{"formula": "IrCo3Ni2", "sg": "P3m1", "case": "(11-20) surface, 5.1 Å film", "xc": "HISS", "work function φ [eV]": 4.4}
{"formula": "ordered W0.4Mo0.6S0.8Se1.2", "sg": "Cm", "xc": "PET-OMat-S+D3(BJ) (machine-learned potential)", "lowest Γ-point phonon frequency excluding acoustic modes (imaginary reported as negative) [1/cm]": 52.78}
{"formula": "Si4C3Ge", "sg": "Amm2", "xc": "PBEsol+D3", "density of states within about 0.4 eV of the Fermi energy [states/eV per atom]": 0.110}
{"formula": "manganese nickel nitride MnNiN2", "sg": "I-42d", "case": "(110) surface, 6.0 Å thick layer", "xc": "r2SCAN meta-GGA", "γ_surf [J m⁻²]": 1.5}
{"formula": "La2OS2 (010)", "sg": "Cmc2_1", "case": "7.6 Å thick layer", "xc": "HSE06 hybrid DFT", "calculated minimum direct band gap [eV]": 3.147}
{"formula": "radium cadmium arsenide RaCd2As2", "sg": "P-3m1", "case": "(11-20) surface, 9.1 Å thick layer", "xc": "r2SCAN+rVV10", "electron affinity χ [eV]": 3.3}
{"formula": "Mg6ZnGa intermetallic", "sg": "Amm2", "case": "gallium-site cadmium (Cd_{Ga}), on 1 of 8 sublattice sites", "xc": "BEEF-vdW", "density of states within about 0.4 eV of the Fermi energy [states/eV per atom]": 0.378}
{"formula": "Ru2Co3", "sg": "C2/m", "case": "(100) surface, 10.9 Å film", "xc": "r2SCAN+rVV10", "remark": "doubtful: it includes the strain energy of another functional's geometry", "γ_surf [J m⁻²]": 3.1}
{"formula": "HfPd2Sn intermetallic", "case": "(110) slab, approximately 9 Å thick, with Ti on the outermost Hf sites", "xc": "HSE06 hybrid DFT", "work function φ [eV]": 4.3}
{"formula": "Hf2CN4", "sg": "P-3m1", "case": "Bi substituting for Hf, 1 in 8", "xc": "LAK", "calculated widest band gap in the vicinity of the Fermi level [eV]": 2.310, "calculated energy separation between the highest filled and lowest empty states [eV]": 0.170}
{"formula": "ordered Zn0.5Hg0.5Se", "sg": "Cm", "xc": "PBE0", "calculated bandgap [eV]": 1.5}
{"formula": "strontium palladium manganese germanide SrPdMnGe2", "sg": "I-4m2", "case": "(100) surface, 8.5 Å thick layer", "xc": "r2SCAN meta-GGA", "density of states within about 0.2 eV of the Fermi energy [states/eV per atom]": 0.391, "spin polarisation near the Fermi level [%]": 31.29, "maximum site-projected spin moment [Bohr magnetons]": 3.808}
{"formula": "iron niobium germanide FeNbGe2", "sg": "P4/nmm", "xc": "r2SCAN meta-GGA", "remark": "without LO-TO splitting", "maximum zone-center phonon frequency (no LO-TO splitting) [1/cm]": 271}
{"formula": "TiIn2 intermetallic", "sg": "Cmmm", "case": "(100) surface, 6.3 Å thick layer", "xc": "HSE06 hybrid DFT", "calculated bandgap [eV]": 0.0}
{"formula": "cesium silver lead chloride Cs2AgPbCl6", "sg": "Fm-3m", "xc": "r2SCAN meta-GGA", "density of states within about 0.4 eV of the Fermi energy [states/eV per atom]": 0.147, "shear modulus (VRH average) [GPa]": 11.82, "polycrystalline Young's modulus (Hill) [GPa]": 31.42, "elastic stiffness coefficient c11 [GPa]": 49.47, "elastic stiffness coefficient c12 [GPa]": 21.28, "elastic stiffness coefficient c44 [GPa]": 10.50}
{"formula": "CaZnPH", "sg": "R-3m", "case": "(11-20) surface, 8.0 Å film", "xc": "HSE06 hybrid DFT", "ionization potential [eV]": 4.5}
{"formula": "Y3Pt2Ni intermetallic", "sg": "P2_1/m", "case": "(010) surface, 8.7 Å thick layer", "xc": "HSE06 hybrid DFT", "density of states within about 0.2 eV of the Fermi energy [states/eV per atom]": 0.481}
{"formula": "strontium lanthanum gallate (100)", "sg": "I4mm", "case": "9.6 Å thick layer", "xc": "HSE06 hybrid DFT", "electron affinity χ [eV]": 1.4}
{"formula": "cesium potassium iridium hydride Cs2KIrH6", "sg": "Fm-3m", "case": "(110) surface, 9.3 Å thick layer", "xc": "r2SCAN meta-GGA", "electron affinity χ [eV]": 1.3}
{"formula": "palladium(II) oxide chloride", "sg": "I4_1/amd", "case": "neutral palladium vacancy (V_{Pd}), supercell of 30 atoms", "xc": "DFT-LDA", "remark": "doubtful: the moment doesn't fit the electron count, so bands are partly filled on this k-mesh", "M_tot per cell [Bohr magnetons]": 1.653, "maximum site-projected spin moment [Bohr magnetons]": 0.304}
{"formula": "molybdenum manganese aluminum carbide Mo3MnAl2C2", "sg": "P3m1", "case": "(11-20) surface, 7.4 Å thick layer", "xc": "HSE06 hybrid DFT", "remark": "doubtful", "work function φ [eV]": 3.9}
{"formula": "Au2GaSn2", "sg": "Cmc21", "case": "(010) surface, 6.5 Å film", "xc": "DFT-LDA", "density of states within about 0.2 eV of the Fermi energy [states/eV per atom]": 0.273}
{"formula": "YZr2Cu9 intermetallic", "sg": "R-3m", "case": "neutral copper vacancy (V_{Cu}) (site 2 of 3), supercell size: 36 atoms, reference: pure elements", "xc": "HSE06 hybrid DFT", "remark": "doubtful: it includes the strain energy of another functional's geometry", "E_f [eV]": 0.8}
{"formula": "Ba2SrB2O6", "sg": "C2/m", "case": "neutral Cu interstitial, 33-atom cell, from the pure elements", "xc": "MACE-MPA-0 (machine-learned potential)", "E_f [eV]": 2.8}
{"formula": "AlGa4N3P2 (100)", "sg": "C2", "case": "7.7 Å thick layer", "xc": "PBEsol+D3", "remark": "doubtful: it includes the strain energy of another functional's geometry", "γ_surf [J m⁻²]": 2.0}
{"formula": "yttrium hafnium phosphide Y2HfP3", "sg": "I4/mmm", "case": "(100) surface, 11.6 Å thick layer", "xc": "GGA-PBEsol", "γ_surf [J m⁻²]": 1.6}
{"formula": "MgZrZn2 intermetallic", "sg": "P4/mmm", "case": "(110) surface, 8.7 Å thick layer", "xc": "HSE06 hybrid DFT", "work function φ [eV]": 3.8}
{"formula": "ordered In0.25Ga0.75", "sg": "P4mm", "xc": "r2SCAN meta-GGA", "remark": "doubtful: this method may have relaxed the cell to another structure than the given one", "density of states within about 0.4 eV of the Fermi energy [states/eV per atom]": 0.398}
{"formula": "ordered ScTe0.5Se0.5", "sg": "P-6m2", "case": "neutral selenium on the tellurium site (Se_{Te}), supercell of 48 atoms", "xc": "r2SCAN meta-GGA", "density of states within about 0.4 eV of the Fermi energy [states/eV per atom]": 0.710}
{"formula": "Ca2Cu2Sn", "sg": "C2/c", "case": "(010) surface, 8.4 Å film", "xc": "HSE06 hybrid DFT", "remark": "doubtful: it includes the strain energy of another functional's geometry", "γ_surf [J m⁻²]": 0.8}
{"formula": "TiCr2TeS5", "sg": "Cm", "xc": "HSE06 hybrid DFT", "net magnetic moment μ [Bohr magnetons per atom]": 0.5}
{"formula": "Sc3NO3", "sg": "P21/m", "xc": "GGA-PBEsol", "formation energy per atom [eV atom⁻¹]": -3.1}